{"compound": "2-atom Pt cluster on H-passivated Si(111) with one H per surface Si atom", "system": "lowest form found, including any reaction with the surface", "method": "r²SCAN+rVV10", "remark": "this method missed its lab check; it reacts with the surface, and a lower structure may well be missing", "E_b = [n E_adatom/slab − E_cluster/slab − (n − 1) E_slab]/n [eV]": 0.30, "excess energy per atom relative to the bulk metal [eV]": 1.17, "binding energy per atom relative to free atoms (positive = bound) [eV]": 4.94}
{"compound": "a-InGaZnO₄ at a low density of 5.24 g/cm³", "system": "O atom (neighbours Ga at 1.79 Å (which has 4 O), In at 2.10 Å (5 O), In at 2.21 Å (5 O); 2.0 Å from the defect) at an O vacancy holding one H (charge -1; as H on metal; the missing O was bonded to 1 In, 1 Ga and 1 Zn; nearest metals Ga at 1.8 Å, Zn at 2.1 Å, In at 2.3 Å, Zn at 2.9 Å and Zn at 3.2 Å)", "method": "LAK on r²SCAN geometries", "remark": "such values missed their lab check; a learned potential made the glass; it may ionize in a larger cell; metals trap two of the electrons, and in HSE06 such forms are almost never as stable as charge +1", "NQCC C_Q for ¹⁷O [MHz]": 5.12, "electric-field-gradient (EFG) asymmetry η": 0.65}
{"compound": "amorphous HfO2 with 6.7 OH per nm²", "system": "surface O atom (bonded to 2 Hf; accepting an H bond from N; 1.4 Å below the adsorbate-free surface's top heavy atom) beside reacted Hf(NMe2)4 (turned into C8H25HfN4 (with H from the slab, on Hf and O)), coverage 0.84 per nm²", "method": "r²SCAN+rVV10", "remark": "one small patch, and a learned potential made the glass; other products may be lower", "O-Hf bond distance [Å]": 2.02, "H···acceptor distance of the hydrogen bond accepted from N [Å]": 1.78}
{"compound": "pristine Mo(110)", "system": "tetrakis(dimethylamido)hafnium adsorbed on a full inhibitor layer of (dimethylamino)trimethylsilane (bound by SiMe3(NMe2) → SiC5H14N* + ½ H2; 2.0 per nm²), less one molecule per cell,, 1.54 nm² cell", "method": "r²SCAN+rVV10", "remark": "not checked against measurements", "energy of molecular adsorption, with negative values meaning bound [eV]": -2.48}
{"compound": "methylated amorphous SiO₂ with 2.8 Si-CH₃/nm² and 1.4 OH/nm² (model of SiOCH)", "system": "inhibitor layer of butyl(dimethylamino)dimethylsilane (bound by SiMe2(nBu)(NMe2) + H* → SiC6H15* + C2H7N), 1.45 nm² cell", "method": "ωB97M-V//r²SCAN+rVV10", "remark": "r2SCAN+rVV10 missed its lab check on layers' densities and losses; another form might fill its gaps; one patch of a glass that a learned potential made; the slab may have a lower form", "areal density at saturation (limit: no sites left, or further molecules bound more than 0.5 eV less strongly than the first) [molecules per nm²]": 0.7}
{"compound": "Co", "space_group": "P63/mmc", "system": "cleavage through a sheet of interstitial H in the (0001) plane, 38.25 H per nm² or 2 per primitive cell of the plane, neutral cell, cut between atomic planes 1.98 Å apart", "method": "r²SCAN+rVV10 on rescaled PBEsol geometries", "remark": "not checked against measurements", "ideal work of separation to form two relaxed surfaces [J/m^2]": 1.397}
{"compound": "SiH₃Cl on the 0.25 ML hcp-O (2×2) precovered Ru(0001) surface", "system": "coverage 0.99 per nm², reacted: split into SiHCl (on O and Ru) and 2 × H (on Ru), 2 Si-H bonds opened", "method": "RPBE", "remark": "not checked against measurements; other products may be lower", "reactive adsorption energy E_ads vs. gas-phase adsorbate (more negative = stronger binding) [eV]": -1.55}
{"compound": "splitting of an adsorbed CO species into atomic C and atomic O, both adsorbed on Ir(111)", "method": "rev-vdW-DF2", "remark": "this method missed its lab check", "activation barrier relative to the adsorbed reactant [eV]": 3.12, "transition-state energy relative to the gas-phase reactant [eV]": 0.94}
{"compound": "monoclinic Hf₀.₅Zr₀.₅O₂ (P21/c) alloyed with Al and W at 12.5% and 6.25% of the metal sites, respectively", "system": "stress-free, one quasi-random Hf13Zr13Al4W2O64 cell", "method": "r²SCAN+rVV10", "average Bader charge of Al [e]": 2.59, "average Bader charge of Hf [e]": 2.72, "average Bader charge of Zr [e]": 2.68, "average Bader charge of W [e]": 3.12, "average Bader charge of O [e]": -1.36}